DFT results

compound	space group	case	theory	remark	result
iron aluminum vanadium silicide (Fe6Al3VSi2)	Cmmm, No. 65	uniaxial [001] strain of +1.6%	AM05	-	DOS near EF (about ±0.4 eV) 0.770 states/eV per atom
Al3BN3Sb	P3m1, No. 156	-	PBEsol	-	lowest ω_opt(Γ) (< 0 if imaginary) 46.95 1/cm
Zn2Ba2OSe2F2	I4/mmm, No. 139	-	r2SCAN	without LO-TO splitting	highest-frequency Γ mode without LO–TO splitting 339 1/cm
CaAuAgSi2	F222	-	r2SCAN	-	volume per atom 18.9 Å³/atom